Calculated properties

According to the study of doping limits (r2SCAN, against HSE06's band edges), cubic Sr2Si (Fm-3m, cubic) has a n-type doping limit below the conduction-band bottom of -0.94 eV and a p-type doping limit above the valence-band top of 0.18 eV. At the r2SCANh level, NaBa8Zn7As8F8 (I-4m2) shows an energy of formation of -2.13 eV per atom. At the r²SCAN level, the (21-34) facet of Gd3YO6 (R-3, rhombohedral) shows a surface energy of 1.24 J/m². At the r²SCAN level, InB3O6 (Ibam, orthorhombic) shows a density of 4.37 g/cm³, an energy above competing phases of 95 meV/atom and a cohesive energy of 6.09 eV/atom. According to r²SCAN, Cu2HgSnTe3S (Cm) has a density of 6.43 g/cm³, an energy above competing phases of 36 meV/atom and a cohesive energy of 2.87 eV/atom. According to r²SCAN, Fe3Ir (Fm-3m, cubic) has a calculated band gap of 0.00 eV. At the G0W0 with the Bethe-Salpeter equation (from r2SCAN) level, Li4ZrO4 (Cmcm, orthorhombic) shows an energy of the lowest direct exciton by G0W0 and the Bethe-Salpeter equation of 6.16 eV and a calculated binding energy of the exciton that the optical gap counts of 1.22 eV. At the r²SCAN level, Pb5Zr3Ti2O15 (Cm, monoclinic) shows an energy of formation of -2.63 eV per atom. According to r²SCAN, the (100) facet of Mg8Sn (I4/mmm, tetragonal) has a surface energy of 0.69 J/m². At the r²SCAN level, Hf23TiN12 (Pmm2, orthorhombic) shows a net moment of 0.00 μB per atom. According to r²SCAN, the (112) facet of TiBe8Sn7As16 (I-4, tetragonal) has a surface energy of 0.92 J/m². At the r²SCAN level, Sr3Bi2O (Cmcm, orthorhombic) shows a density of 6.20 g/cm³, an energy above competing phases of 35 meV/atom, a cohesive energy of 3.77 eV/atom and a states at Fermi level of 0.15 per eV per atom. At the r2SCANh level, La7InAl7SbO24 (P1, triclinic) shows an energy of formation of -3.33 eV per atom. At the TASK level, karrooite (MgTi2O5) (Cmcm) shows a calculated band gap of 3.67 eV. When it is measured, the band gap is 3.6 eV (298 K). At the r²SCAN level, the (100) facet of CaLa4N4 (I4/m, tetragonal) shows a work function of 2.65 eV. At the RPBE level, Zr3V3C (Fd-3m) (compare: mixture) shows a volume in RPBE of 16.67 Å³ per atom, a formation energy in RPBE of -0.202 eV per atom and a largest moment on an atom in RPBE of 0.00 μB.